First-principles data

| formula | symmetry | case | functional | remark | result |
|---|---|---|---|---|---|
| PdFe₄Ni₂ | P-1 | - | DFT (PBEsol) | - | V/N 12 Å3/atom |
| ordered Hf₀.₅Zr₀.₅Ni₂ | F-43m | neutral Zr vacancy (VZr), 24-atom cell | r2SCAN meta-GGA | - | D(E) averaged from about 0.4 eV below to about 0.4 eV above E_F 0.769 states/eV per atom |
| LaTiIr2Ga | I-4m2 | (100) surface, 8.1 Å film | r2SCAN meta-GGA | - | E_vac − E_F 3.6 eV |
| Hf₅NbIn₂ (100) | I4/mmm | 10.8 Å film | SG4 | - | E_vac − E_F 4.0 eV |
| RuAg₂O₂F₄ | C2/m | - | DFT-LDA | doubtful | harmonic average of the effective mass of holes over crystal directions 1.633 m_e |
| ordered In₀.₁₂₅Ga₀.₈₇₅Te₀.₂₅Se₀.₇₅ | P1 | neutral Se vacancy (VSe) (site 5 of 6), 32-atom cell | HSE06+D3(BJ) | - | calculated largest energy gap near the Fermi level 1.081 eV; calculated E_LUMO − E_HOMO 1.081 eV |
| PdNi₂Ag₃In₉ | P3m1 | Zn substitutional on Ag (ZnAg) (site 3 of 3), 1 in 9 | DFT (PBEsol) | - | D(E) averaged from about 0.4 eV below to about 0.4 eV above E_F 0.318 states/eV per atom |
| FeSi₄As₃P | P1 | - | DFT (PBEsol) | - | V/N 17 Å3/atom |
| MnNiSe₄ | C2/m | - | HSE06 hybrid DFT | doubtful | calculated band gap E_g 0.0 eV |
| Ba₃In₂Sn₃ | Cmcm | Cd substitutional on Sn (CdSn) (9-fold site), 16.7% Cd | r2SCAN meta-GGA | - | unit-cell edge length a 4.953 Å; length of lattice vector b 13.30 Å; cell parameter along the c axis 17.11 Å; average distance from the dopant site to its 2 nearest neighbors 3.087 Å; lattice volume change on a per-atom basis 0.439 % |
| PdNiGeSi | Pmn21 | (100) surface, 8.3 Å film | r2SCAN meta-GGA | - | mean nearest-neighbour (NN) spacing 2.330 Å; vertical distance between the film's topmost and bottommost nuclei 6.834 Å; minimum interatomic distance 2.203 Å |
| AuBi2Sb | R-3m | (10-10) surface, 5.0 Å film | DFT (PBEsol) | - | E_vac − E_F 3.8 eV |